crystal	symmetry	system	functional	remark	result
intrinsic (111) fault in a sphalerite-structure Ga₀.₇₅In₀.₂₅Sb random alloy	-	in the absence of segregation	r2SCAN meta-GGA	-	dilatation normal to the fault 0.032 Å
InN	P6₃mc, #186	growth-type intrinsic stacking fault (I1) on (0001), at an electron carrier density n_e of 10×10^20 cm^-3	r2SCAN meta-GGA	-	dilatation normal to the fault plane 0.017 Å
GaAs	F-43m	antiphase boundary on (110), after sliding sideways from the ideal structure, under 3% tensile strain along the plane's normal, counting the work against that constant stress	r2SCAN meta-GGA	-	dilatation normal to the fault plane 0.046 Å
SiC	P63mc	prismatic stacking fault on (11-20), with a shift of 1/2[1-101]	r2SCAN meta-GGA	-	dilatation normal to the fault plane 0.151 Å
CdSe	P6₃mc, #186	(0001) intrinsic stacking fault with ...ABABCACA... stacking	r2SCAN meta-GGA	-	dilatation normal to the fault plane 0.003 Å; potential energy offset for electrons across the fault, cation-face side minus anion-face side -0.054 eV
GaN	P6₃mc, #186	(0001) intrinsic stacking fault with ...ABABCACA... stacking, p-type, carrier concentration 10×10²⁰ cm⁻³	r2SCAN meta-GGA	-	dilatation normal to the fault plane 0.008 Å
InAs	P6₃mc, #186	four-layer cubic inclusion on (0001), both boundaries taken together	r2SCAN meta-GGA	-	dilatation normal to the fault plane -0.047 Å; potential energy offset for electrons across the fault, cation-face side minus anion-face side -0.044 eV
the intrinsic stacking fault on (111) in a random fcc Cu0.917Au0.083 alloy	-	without segregation	r2SCAN meta-GGA	rough	dilatation normal to the fault 0.02 Å
intrinsic stacking fault on (111) in a random diamond-cubic Si0.917Sn0.083 alloy	-	in the absence of segregation	r2SCAN meta-GGA	-	dilatation normal to the fault 0.04 Å
Ru	P6₃/mmc, #194	(0001) intrinsic stacking fault with ...ABABCACA... stacking, 3% tensile strain normal to the plane, including the work done against the constant normal stress	r2SCAN meta-GGA	rough	dilatation normal to the fault plane 0.09 Å
ZnS	F-43m, #216	anti-phase boundary on the (110) plane, with in-plane displacement from the ideal configuration, normal strain ε_⊥ = +3%, including work against constant σ_⊥	r2SCAN meta-GGA	-	dilatation normal to the fault plane 0.168 Å
CoAl	Pm-3m, #221	anti-phase boundary on the (112) plane, R = 1/2[11-1], after in-plane sliding away from the ideal structure	r2SCAN meta-GGA	rough	dilatation normal to the fault plane 0.25 Å
Cu	Fm-3m, #225	intrinsic stacking fault (ISF) on (111), using a short periodic cell	r2SCAN meta-GGA	rough	dilatation normal to the fault plane 0.02 Å
TiSi2	Fddd	stacking fault on (001), with a shift of 1/4[110], axes b < a < c	r2SCAN meta-GGA	rough	dilatation normal to the fault plane 0.08 Å
AlSb	F-43m	coherent twin boundary on (111), a rotation twin, with 2×10²⁰ free electrons per cm³	r2SCAN meta-GGA	-	dilatation normal to the fault plane 0.011 Å
BN	F-43m, #216	anti-phase boundary on the (110) plane, after in-plane rigid-body translation from the ideal structure, free electron concentration 2×10²⁰ cm⁻³	r2SCAN meta-GGA	-	dilatation normal to the fault plane 0.072 Å
Os	P6₃/mmc, #194	four-layer cubic inclusion on (0001), both boundaries taken together	r2SCAN meta-GGA	rough	dilatation normal to the fault plane 0.17 Å
Ge	Fd-3m	intrinsic stacking fault on (111), under 2% tensile biaxial strain in the plane	r2SCAN meta-GGA	-	dilatation normal to the fault plane 0.027 Å
Si	P6₃/mmc, #194	growth-type intrinsic stacking fault (I1) on (0001)	r2SCAN meta-GGA	-	dilatation normal to the fault plane -0.027 Å
BeO	P6₃mc, #186	(0001) intrinsic stacking fault with ...ABABCACA... stacking, in-plane biaxial strain of −2% (negative = compressive)	r2SCAN meta-GGA	-	dilatation normal to the fault plane 0.006 Å; potential energy offset for electrons across the fault, cation-face side minus anion-face side -0.209 eV
ZnSe	F-43m, #216	anti-phase boundary on the (110) plane, after shear displacement parallel to the boundary plane, starting from the ideal structure	r2SCAN meta-GGA	-	dilatation normal to the fault plane 0.153 Å
the intrinsic stacking fault on (111) in a random zinc-blende Zn0.5Cd0.5Se alloy	-	without segregation	r2SCAN meta-GGA	-	dilatation normal to the fault 0.01 Å
Pb	Fm-3m, #225	three-layer twin on (111), both boundaries taken together	r2SCAN meta-GGA	rough	dilatation normal to the fault plane 0.01 Å
CdTe	F-43m	antiphase boundary on (110), after sliding sideways from the ideal structure, with 10×10²⁰ free electrons per cm³	r2SCAN meta-GGA	-	dilatation normal to the fault plane 0.191 Å